Computed values

Within a mean-field microkinetic model on optB88-vdW//rev-vdW-DF2 (worse than guessing on published processes), thermal ALD of Rh on Rh(111) from RhH(PF3)4, then H2 (doses: 10 Pa for 2 s then 100 Pa for 10 s, with 5 s purges) (remark: this model missed its lab check; no growth of Rh, with solid Rh2P favoured; that may be false, as this functional puts deposition too far uphill; the precursor alone deposits more if its residues can form a compound) is found to have a net Rh GPC at 300 °C of 0.096 atoms/nm² and a net Rh GPC at 400 °C of 0.099 atoms/nm².